Computed values

- diamond cubic silicon, Sn-Fe pair (Sn_Si–Fe_i), charge +1, spin 3/2, about C2v symmetry, nucleus: Sn with 4 Si at 2.53 to 2.61 Å and 1 Fe at 2.76 Å, part of the defect, 2.76 Å from the atom with the most spin: PBEsol on HSE06 geometries spin-up minus spin-down electron count in the atom's Voronoi cell 0.051 electrons